DFT results

non-crystalline InGaZnO<sub>4</sub> formed by cooling at 3 kelvin per picosecond, O atom (neighbours Ga at 1.80 Å (which has 2 O), Ga at 1.87 Å (4 O), In at 2.24 Å (6 O); 2.74 Å from the defect) at an O vacancy holding one H (charge 0; as H on metal; the missing O was bonded to 2 In and 1 Ga; nearest metals Ga at 1.7 Å, In at 2.0 Å, In at 2.4 Å, Ga at 3.3 Å and Zn at 3.4 Å) by r2SCAN (remark: a learned potential made the glass; it may ionize in a larger cell; this form is never the stable one in HSE06) -> net s spin on the atom (in its PAW sphere) 0.002 electrons, net p spin on the atom (in its PAW sphere) 0.055 electrons